First-principles data

According to G0W0 from r²SCAN (with r²SCAN's spin-orbit coupling added), Br$_{2}$Cl$_{4}$K$_{2}$PbSn [P2$_{1}$/m, no. 11] has a calculated direct QP gap (G₀W₀+SOC) of 4.52 eV and a calculated ΔE$_{g}$ (direct minus fundamental, SOC-corrected G0W0) of 0.17 eV.
At the G0W0 from r²SCAN (with r²SCAN's spin-orbit coupling added) level, hexagonal GaTe shows a calculated direct QP gap (G₀W₀+SOC) of 1.65 eV and a calculated ΔE$_{g}$ (direct minus fundamental, SOC-corrected G0W0) of 0.59 eV.